Computed values

CoNi2 [I4/mmm]
functional: r2SCAN+SOC
density of states within about 0.2 eV of the Fermi level: 0.831 states/eV per atom
largest spin moment on one atom: 1.937 μB
largest orbital moment on one atom, in size: 0.084 μB

VCuZn6 [P4/mmm]
functional: r²SCAN
density of states within about 0.2 eV of the Fermi level: 0.382 states/eV per atom

Fe2CoGe [P4/mmm], biaxially strained by +1% in the (100) plane
functional: r2SCAN+rVV10
density of states within about 0.2 eV of the Fermi level: 0.656 states/eV per atom
mean Fermi velocity: 4.148 10⁵ m/s
spin polarisation near the Fermi level: -46.57 %
largest spin moment on one atom: 2.895 μB
energy relative to the unstrained cell: 1.216 meV/atom
mean in-plane stress, positive in tension: 1.540 GPa

SnGe [P6_3mc]
functional: TM
remark: doubtful: the cell isn't fully relaxed
density of states within about 0.2 eV of the Fermi level: 0.027 states/eV per atom

Ba2IrAgC [P4/mmm]
functional: rSCAN
density of states within about 0.2 eV of the Fermi level: 0.437 states/eV per atom

Hf4AgSnN2 [P-6m2]
functional: GGA-PBEsol
density of states within about 0.2 eV of the Fermi level: 0.394 states/eV per atom
shear modulus (Hill average): 78.56 GPa
Young's modulus (Hill average): 203.1 GPa
elastic constant C11: 265.5 GPa
elastic constant C12: 96.73 GPa
elastic constant C13: 121.0 GPa

Ti2TaSi2 [P4/mbm]
functional: WC
density of states within about 0.2 eV of the Fermi level: 0.451 states/eV per atom

FeVF6 [Fm-3m]
functional: HLE17
remark: not the ground state; doubtful: the cells may be in different spin or electronic states, so their differences needn't come from the stated change
density of states within about 0.2 eV of the Fermi level: 1.609 states/eV per atom
spin polarisation near the Fermi level: 26.54 %

SrMn2Sb2 [P-3m1]
functional: DFT-LDA
remark: not the ground state
density of states within about 0.2 eV of the Fermi level: 0.918 states/eV per atom
spin polarisation near the Fermi level: -6.38 %
largest spin moment on one atom: 2.318 μB

MnPt7 [Fm-3m]
functional: AM05+SOC
remark: not the ground state
density of states within about 0.2 eV of the Fermi level: 1.208 states/eV per atom
largest spin moment on one atom: 3.874 μB
largest orbital moment on one atom, in size: 0.040 μB

CuHfP2 [P4/nmm]
functional: DFT-LDA
remark: doubtful: the average over energy may be far from the value at the Fermi level itself, and can even change the other way
density of states within about 0.2 eV of the Fermi level: 0.299 states/eV per atom

SrAgLiSi2 [I-4m2]
functional: DFT-LDA
density of states within about 0.2 eV of the Fermi level: 0.331 states/eV per atom